Calculated properties

Task: estimate the r2SCAN+rVV10 result for a (210)-oriented surface of Rb2PtTe2 [Immm].
Answer: surface energy 0.5 J/m2

Q: What does r²SCAN give for the (113) surface of CaCoGa5 [P4/mmm] (no spin)?
A: The work function is 3.7 eV.